Formula & Symmetry & Case & Method & Remark & Result \\
\hline
monoclinic InGaZnO$_{4}$ (IGZO) & P2/m, monoclinic & F–F complex (F$_\text{i}$–F$_\text{i}$), cation-ordered structure, total magnetic moment 1 μB for q = -1 and 0 μB for q = -2, metastable configuration at q = -2 & DD-r2SCAN & one charge is never the lowest (negative U); such barriers missed their lab check, and real ones can be far lower & classical activation energy for electron capture at charge -1, from the CC diagram 0.01 eV; Marcus barrier for conduction-band electron capture by the -1 charge state 0.02 eV; E$_{b}$ (Marcus), hole capture, q = -2 0.27 eV \\
monoclinic HfO2 & P21/c & S on O's site next to interstitial H, on the O site with 3 Hf neighbours at a mean 2.08 Å, net spin 1 μB at charge +2 and 0 μB at charge +1 & r2SCAN meta-GGA & it has rearranged away from the named sites; one charge is never the lowest (negative U); the host also self-traps holes; such barriers missed their lab check, and real ones can be far lower & classical activation energy for hole capture at charge +1, from the CC diagram 0.02 eV; E$_{b}$ (Marcus), hole capture, q = +1 0.04 eV \\